Task: estimate the rev-vdW-DF2 result for PH3 adsorbed on Ru(0001), with a quarter layer of O in hcp hollows (2×2) (coverage 0.99 per nm², intact) (remark: at best metastable, as a reacted form is lower in r2SCAN+rVV10).
Answer: shortest P_ads–Ru_surf bond distance 2.32 Å